Task: estimate the PW91 result for ZrFeP in P-62m.
Answer: net spin moment 0.4 μB per atom

Q: What does SCAN give for Ga₂CrSc in Pmmm (lattice parameters set to ScNbGa₂ values)?
A: The net spin moment is 0.8 μB per atom.

Q: What does DFT-r2SCAN give for V₃MnCa₄O₁₃ in R3m?
A: The net spin moment is 0.2 μB per atom.

Task: estimate the revPBE result for V₂TaNbO₈ in Pm (+1.5% equibiaxial strain in (001), other strain components zero).
Answer: net spin moment 0.3 μB per atom

Q: What does PBE+rVV10L give for RuTiBa₂O₆ in Fm-3m?
A: The net spin moment is 0.2 μB per atom.

Task: estimate the DFT-PBEsol result for NiFe in P-6m2.
Answer: net spin moment 1.5 μB per atom
Experiment gives Fe0.5Ni0.5 (alloy, Fm-3m) a saturation moment per atom of 1.56 μB (single crystal, 300 K, disordered, volume magnetization).

Task: estimate the DFT-PBE result for Mn₂SSe in R-3m (ferromagnetic (0001) planes stacked antiferromagnetically).
Answer: net spin moment 0.0 μB per atom

Task: estimate the PBE0@PBE result for ReNa₂Cl₆ in Fm-3m.
Answer: net spin moment 0.3 μB per atom

Task: estimate the DFT (LDA) result for SnVSe₄ in P-3m1 (biaxially strained by +0.75% in the (0001) plane).
Answer: net spin moment 0.2 μB per atom

Task: estimate the SCAN result for perovskite potassium trifluorocobaltate(II).
Answer: net spin moment 0.6 μB per atom

Task: estimate the vdW-DF result for TiSi₂C₂Sn in P3m1 (at 2 GPa).
Answer: net spin moment 0.0 μB per atom

Task: estimate the r2SCAN+rVV10 result for a 2D sheet of Mn₂AsPS₆.
Answer: net spin moment 0.4 μB per atom

Q: What does DFT-PBE give for Fe₅Pt in P-3m1?
A: The net spin moment is 2.2 μB per atom.

Task: estimate the DFT (LDA) result for Cr₂TlKF₆ in Fm-3m (biaxially strained by +3% in the (001) plane).
Answer: net spin moment 0.8 μB per atom

Q: What does DFT-PBEsol give for iron monoboride (FeB) in Pnma (ferromagnetic order)?
A: The net spin moment is 0.6 μB per atom.
As measured, FeB (FeB type, Pnma) has a saturation moment per atom of 0.56 μB (bulk magnetic measurements).

Task: estimate the DFT-PBE result for Ga₃Ni₈Re₄Ge in R-3m.
Answer: net spin moment 0.0 μB per atom